DFT results

Crystal & System & Functional & Remark & Surface stress along the cell's 7.55 Å edge (positive if tensile) [N/m] & Surface stress perpendicular to the cell's 7.55 Å edge (positive if tensile) [N/m] & Magnitude of the shear surface stress along the cell's 7.55 Å edge [N/m] \\
\hline
free-standing (001)-oriented anatase TiO$_{2}$ film (I41/amd, 6 cation layers thick) & 2×2 cell, with 3 H2O taken up on each face per 57 Å² cell & r²SCAN+rVV10 & not checked against measurements & 0.83 & 1.26 & 0.00 \\